1. RbLuO2 in I-42d: DFT (r2SCAN) energy of formation -2.8 eV/atom
2. La2FeRhO6 in R-3: r2SCAN+U energy of formation -2.7 eV/atom
3. HfTiH3 in Cmme: DFT-PBEsol energy of formation -0.5 eV/atom
4. LaRu2Al in #166: DFT (r2SCAN) energy of formation -0.4 eV/atom
5. K3Au3As2 in #166: DFT (r2SCAN) energy of formation -0.6 eV/atom
6. Bi4Re2O13 in #4: DFT (r2SCAN) energy of formation -1.5 eV/atom
7. cubic vanadium nitride: DFT (r2SCAN) energy of formation -1.2 eV/atom; vs experimental value: formation enthalpy -217.2 kJ/mol (298 K)
8. Y2SiI in #164: DFT (r2SCAN) energy of formation -1.0 eV/atom
9. Dy3Rh2PdBi3 in #189: DFT (r2SCAN) energy of formation -0.8 eV/atom
10. Ba3SnS4 in #160: r2SCAN+rVV10 energy of formation -2.0 eV/atom
11. K4H3(OH) in #160: rev-vdW-DF2 energy of formation -0.6 eV/atom
12. Ba2P in Fm-3m: DFT (r2SCAN) energy of formation -1.0 eV/atom
13. CuIn2Se3I in #1: r2SCAN+rVV10 energy of formation -0.5 eV/atom
14. BeNiN in #187: DFT (r2SCAN) energy of formation -0.5 eV/atom
15. Ag2ScO2 in P-3m1: DFT (r2SCAN) energy of formation -1.9 eV/atom
16. PbAu2Cl8 in #97: r2SCAN+rVV10 energy of formation -0.7 eV/atom